Simulation summary

1. Ta3W in P4/mmm, no. 123, neutral N interstitial (N_i), 32-atom cell, W-rich: PBEsol formation energy -2.12 eV
2. Mn2Ni3Si in P6_3/mmc, no. 194, Cu at the Si position (Cu_Si), 1 in 6: PBEsol density of states within about 0.4 eV of the Fermi level 0.715 states/eV per atom, spin polarisation near the Fermi level -24.01 %, net spin moment of the cell 47.9 μB, largest spin moment on one atom 3.514 μB